Calculated properties

Calculations on Ba2In3Sn2 in C2/m with r2SCAN yield a mean Bader charge (Ba) of 1.20 e, a mean Bader charge (In) of -0.31 e and a mean Bader charge (Sn) of -0.73 e. With r2SCAN, we obtain for Cs2GaF5 in P4/mmm, No. 123 a mean Bader charge (Cs) of 0.93 e, a mean Bader charge (Ga) of 2.18 e and a mean Bader charge (F) of -0.81 e.